GaAl2As3 in P3m1, ε_biax = +2.4% in the (0001) plane | r²SCAN | strain energy 13.41 meV per atom | ⟨σ_∥⟩ (tension positive) 3.795 GPa
In4SbP3 in P-43m, +1.6% biaxial strain in the (001) plane | DFT-LDA | strain energy 3.224 meV per atom | ⟨σ_∥⟩ (tension positive) 1.232 GPa